DFT results

formula	system	method	remark	result
reaction Mo(C2H4)Cp2Cl* → MoCp2Cl* + C2H4* on Mo(110)	-	rev-vdW-DF2	this method missed its lab check	activation barrier from the adsorbed reactant 0.51 eV
reaction SiH4* → SiH3* + H* on Ni-terminated δ-Ni2Si(100) (axes b < a < c) precovered with 1.9 (EtCp) per nm²	cell cross-section 1.57 nm^2	r²SCAN+rVV10//rev-vdW-DF2	the same calculation in rev-vdW-DF2 missed its lab check on clean surfaces' barriers; it may split as it lands	activation barrier from the adsorbed reactant 0.02 eV
HCO* → CH* + O* on Al/Ir-terminated IrAl(110)	-	optB88-vdW//rev-vdW-DF2	the same calculation in rev-vdW-DF2 missed its lab check	activation barrier from the adsorbed reactant 1.12 eV
SiCl(CH₃)₃* → Si(CH₃)₃* + Cl* on Cu(111)	-	RPBE//rev-vdW-DF2	the reactant is unbound in this method, so this means little	activation barrier from the adsorbed reactant 1.39 eV
the reaction SiH3F* → SiH2F* + H* on W(110)	-	optB88-vdW//rev-vdW-DF2	the same calculation in rev-vdW-DF2 missed its lab check; it probably has a faster way to split	activation barrier from the adsorbed reactant 0.04 eV; energy of the transition state relative to the gas-phase reactant -2.45 eV
the reaction MoOI3* → MoI3* + O* on Si-terminated Mo3Si(110)	-	r²SCAN+rVV10//rev-vdW-DF2	the same calculation in rev-vdW-DF2 missed its lab check	activation barrier from the adsorbed reactant 0.82 eV
surface reaction CH₃O_ads → HCHO_ads + H_ads on NiSi(010) terminated by both Ni and Si atoms (axis convention b < a < c)	-	rev-vdW-DF2	this method missed its lab check	activation barrier from the adsorbed reactant 1.16 eV
Rh(CH₂CHCH₂)₂* -> Rh(CH₂CHCH₂)(CH₂CCH₂)* + H* on RhSi(011) with the MnP structure, Si-terminated, in the b < a < c setting	-	optB88-vdW//rev-vdW-DF2	the same calculation in rev-vdW-DF2 missed its lab check; the barrier may be too low, as DFT didn't follow the whole path	activation barrier from the adsorbed reactant 1.07 eV
SiH₂I₂* dissociation into SiHI₂* and H* on the Si-terminated (112) surface of tetragonal MoSi₂ with 12.1 preadsorbed O atoms per nm²	cell cross-section 1.24 nm^2	RPBE//rev-vdW-DF2	the surface itself rearranges; the layer has a lower arrangement that the search missed; may include a further rebuilding of the surface; the reactant is unbound in this method, so this means little	activation barrier from the adsorbed reactant 1.45 eV
CH₂N* → CH₂* + N* on Co(0001)	-	RPBE//rev-vdW-DF2	-	activation barrier from the adsorbed reactant 1.49 eV
Rh–ring bond cleavage in adsorbed Rh(cyclo[CCHCHCHCH]) on Rh(111), giving Rh* and cyclo[CCHCHCHCH]*	-	r²SCAN+rVV10//rev-vdW-DF2	the same calculation in rev-vdW-DF2 missed its lab check; the slab's lower magnetic state isn't used	activation barrier from the adsorbed reactant 1.01 eV
Al(C₂H₅)F₂* → AlF₂* + C₂H₅* on Al-terminated RuAl(100)	-	rev-vdW-DF2	this method missed its lab check	activation barrier from the adsorbed reactant 1.33 eV; energy of the transition state relative to the gas-phase reactant -1.17 eV
COH* → OH* + C* on Al/Ni-terminated NiAl(110)	-	r²SCAN+rVV10//rev-vdW-DF2	the same calculation in rev-vdW-DF2 missed its lab check	activation barrier from the adsorbed reactant 0.30 eV
CF₃C(O)CC(CF₃)O* dissociation into CC(CF₃)O* and CF₃CO* on Ru(0001)	-	RPBE//rev-vdW-DF2	-	activation barrier from the adsorbed reactant 0.64 eV
the reaction NH2NH* → NH2N* + H* on N/Ti-terminated TiN(100)	-	rev-vdW-DF2	this method missed its lab check	activation barrier from the adsorbed reactant 1.49 eV
the reaction CH3NC(CH3)NC* → CH2NC(CH3)NC* + H* on Ir(111)	-	r²SCAN+rVV10//rev-vdW-DF2	the same calculation in rev-vdW-DF2 missed its lab check	activation barrier from the adsorbed reactant 0.45 eV